Computed values

Ge5SiN8 in F-43m (+3% uniaxial strain along [111]) was studied in DFT (PBEsol) (remark: doubtful), where its hole mass (harmonic mean over directions) equals 1.009 m_e.
Within DFT (PBE), CdSeO4 in Cmcm (+2.25% uniaxial strain along [100], other dimensions held) is found to have a hole mass (harmonic mean over directions) of 1.780 m_e, an energy relative to the unstrained cell of 2.609 meV/atom and a uniaxial stress, positive in tension of 2.374 GPa.
CsCaH3 in Pm-3m was studied in DFT-LDA, where its hole mass (harmonic mean over directions) equals 0.691 m_e.
the yttrium scandium indium nitride YSc2InN4 in Cm (uniaxial strain ε = +1.5% along [100]) was studied in DFT (PBE), where its hole mass (harmonic mean over directions) equals 0.424 m_e.
Within DFT (PBEsol), the scandium indium gallium nitride ScInGaN3 in P3m1 is found to have a hole mass (harmonic mean over directions) of 0.672 m_e, a shear modulus (Hill average) of 104.8 GPa, a Young's modulus (Hill average) of 268.3 GPa, an elastic constant C11 of 374.3 GPa and an elastic constant C12 of 140.5 GPa.
HfGeSi2O8 in Pmmm (at a pressure of 10 GPa) was studied in DFT (r2SCAN), where its hole mass (harmonic mean over directions) equals 1.622 m_e.
Within SCAN, the sodium rhenium sulfide NaReS4 in I41/amd is found to have a hole mass (harmonic mean over directions) of 0.609 m_e.
Within DFT (PBE), the aluminum scandium oxide AlSc3O6 in R3 (uniaxial strain ε = +1.5% along [0001]) (remark: doubtful) is found to have a hole mass (harmonic mean over directions) of 2.380 m_e.
MgTiO3 in R-3 (on the lattice of MgSnO3) was studied in DFT-LDA, where its hole mass (harmonic mean over directions) equals 1.917 m_e.
Within GFN1-xTB (tight binding), ZrSi5N8 in I-4 (remark: doubtful) is found to have a hole mass (harmonic mean over directions) of 3.224 m_e.
the copper indium gallium oxide Cu2InGaO4 in C2/m was studied in DFT (r2SCAN) (remark: doubtful), where its hole mass (harmonic mean over directions) equals 2.931 m_e.
Within DFT (PBEsol), Ge2SSe3 in C2 (-2.4% biaxial strain in the (001) plane) is found to have a hole mass (harmonic mean over directions) of 0.443 m_e, an energy relative to the unstrained cell of 3.767 meV/atom and a mean in-plane stress, positive in tension of -0.929 GPa.
Si in C2/m (-0.8% biaxial strain in the (001) plane) was studied in DFT (PBEsol) (remark: doubtful: the gap is so narrow that the bands may be inverted), where its hole mass (harmonic mean over directions) equals 0.240 m_e. Experiment gives unstrained Si (Fd-3m) a hole mass of 0.5 m_e (density-of-states).
Within PBE+D3(BJ), W3MoS6Se2 in P3m1 (+1.5% uniaxial strain along [11-20]) is found to have a hole mass (harmonic mean over directions) of 0.694 m_e, an energy relative to the unstrained cell of 2.529 meV/atom and a uniaxial stress, positive in tension of 3.138 GPa.
Within DFT (PBEsol), TiO2(B) in C2/m (-1.5% (001) biaxial strain) (remark: doubtful) is found to have a hole mass (harmonic mean over directions) of 3.735 m_e. Measurements on unstrained TiO2 (anatase, I41/amd) find a hole mass of 0.8 m_e.
Within DFT (PBEsol), K2SeOF4 in Cmcm (remark: doubtful) is found to have a hole mass (harmonic mean over directions) of 6.112 m_e.
TiSiO4 in P63mc was studied in DFT-LDA (remark: doubtful), where its hole mass (harmonic mean over directions) equals 1.745 m_e.
the cadmium calcium oxide CdCaO2 in P-4m2 was studied in DFT (r2SCAN) (remark: doubtful), where its hole mass (harmonic mean over directions) equals 2.180 m_e.
Within DFT (PBE), Zn3SSeTe in P3m1 (+1.5% biaxial strain in the (0001) plane) is found to have a hole mass (harmonic mean over directions) of 0.209 m_e, an energy relative to the unstrained cell of 3.280 meV/atom and a mean in-plane stress, positive in tension of 1.554 GPa.
the indium aluminum oxide InAlO3 in C2/m was studied in DFT (PBE) (remark: doubtful), where its hole mass (harmonic mean over directions) equals 0.825 m_e.
Within GFN1-xTB (tight binding), Si5GeN8 in Pm (+4.5% biaxial strain in the (001) plane) is found to have a hole mass (harmonic mean over directions) of 1.825 m_e, an energy relative to the unstrained cell of 44.02 meV/atom and a mean in-plane stress, positive in tension of 13.02 GPa.
Within DFT (PBEsol), the barium lanthanum protactinium oxide Ba2LaPaO6 in Fm-3m is found to have a hole mass (harmonic mean over directions) of 0.806 m_e.
Within DFT-LDA, ordered Ge0.2Si0.8C in I-4m2 (uniaxial strain ε = -1.2% along [110]) is found to have a hole mass (harmonic mean over directions) of 0.486 m_e, an energy relative to the unstrained cell of 1.544 meV/atom and a uniaxial stress, positive in tension of -3.947 GPa.
the tantalum vanadium molybdenum oxide TaVMoO8 in Cm (at a pressure of 7.5 GPa) was studied in DFT (r2SCAN), where its hole mass (harmonic mean over directions) equals 2.071 m_e.
Within DFT (PBE), the magnesium cadmium zinc oxide MgCd2Zn2O5 in C2/m (-2.25% strain along [100], no Poisson relaxation) (remark: doubtful) is found to have a hole mass (harmonic mean over directions) of 1.245 m_e.
the gallium aluminum nitride Ga2AlN3 in Immm was studied in optB88-vdW, where its hole mass (harmonic mean over directions) equals 0.586 m_e.
Within DFT (r2SCAN), TiSnO4 in Pnc2 (remark: doubtful) is found to have a hole mass (harmonic mean over directions) of 2.267 m_e.
SnGe3Se3Te in Pm was studied in rev-vdW-DF2, where its hole mass (harmonic mean over directions) equals 0.249 m_e, its shear modulus (Hill average) equals 15.00 GPa, its Young's modulus (Hill average) equals 38.03 GPa and its Poisson's ratio (Hill average) equals 0.268.
Na3SbO4 in P-43n was studied in DFT (r2SCAN), where its hole mass (harmonic mean over directions) equals 3.170 m_e.
Within DFT (PBE), the strontium hafnium titanium oxide Sr2HfTiO6 in P4/mmm (remark: doubtful) is found to have a hole mass (harmonic mean over directions) of 1.221 m_e.
Within DFT (PBEsol), PbCdS2O6 in Pm is found to have a hole mass (harmonic mean over directions) of 1.587 m_e.
the lead titanium tin oxide PbTi2SnO6 in P4/mmm (at a pressure of 6 GPa) was studied in DFT (r2SCAN), where its hole mass (harmonic mean over directions) equals 0.412 m_e.